Crystal  Symmetry  Theory  Result
Rb2PuBr4Cl2  C2/m  r²SCAN+U  4p orbital population per Rb atom (occupied states) 6.0; occupied Rb 4p band centre relative to the VBM -9.21 eV; 6d orbital population per Pu atom (occupied states) 2.3; 5f orbital population per Pu atom (occupied states) 4.9; occupied Pu 5f band centre relative to the VBM -1.55 eV; 4p orbital population per Br atom (occupied states) 5.4
LaMg9Pd2  I41/amd  r2SCAN  R(450 nm) 57 %; R(550 nm) 68 %; R(633 nm) 71 %; R(650 nm) 72 %
Mn8O10Cl3  P1  r²SCAN+U  electron effective mass 6.60 m_e
ErNi4Au  F-43m  r2SCAN  atomic volume 14 Å³/atom
LiGdS2  I41/amd  r2SCAN  effective hole mass parallel to the ab plane 1.0 m_e; c-axis hole mass m_h,c 1.3 m_e
K2IrBr4F2  C2/m  r²SCAN+rVV10  paramagnetic Curie–Weiss temperature -59 K
K2Co(SeO4)2·2H2O  P-1  r²SCAN+U  band-gap shift per unit pressure 12.2 meV/GPa; calculated bandgap volume deformation potential α_V -0.37 eV; calculated change in the smallest direct energy gap per unit volumetric strain -0.36 eV; d(log moment)/d(log volume) 0.00; bulk modulus −V(∂P/∂V) 30.1 GPa
Hf2Pt3Zn  P4mm  r2SCAN  mean ε2 over 800–2500 nm (interband only, no Drude term) 13